We ran DD-PBE0 on HSE06 geometries on a Be–N defect pair (Be_C–N_C) in cubic diamond (carbon) (charge 0, spin 1/2, about Cs symmetry, nucleus: C with 3 C at 1.50 to 1.53 Å and 1 Be at 1.64 Å, 2.7 Å from the atom with the most spin, mean of 2 alike) and found that its A_iso(¹³C) is 18.4 MHz, its b(¹³C) (where A∥ = a + 2b) is 8.86 MHz and its atomic spin population (Voronoi partitioning) is 0.067 electrons. We ran DD-PBE0 on HSE06 geometries on vanadium (V, which isn't a vacancy) on Si's site next to interstitial F in 4H-SiC [P63mc] (4H polytype, charge +1, spin 1/2, on the quasi-cubic site of Si, about C1 symmetry, nucleus: C with 3 Si at 1.87 to 1.88 Å and 1 V at 1.91 Å, 1.91 Å from the atom with the most spin) and found that its A_iso(¹³C) is -13.9 MHz, its b(¹³C) (where A∥ = a + 2b) is -1.55 MHz and its atomic spin population (Voronoi partitioning) is -0.034 electrons.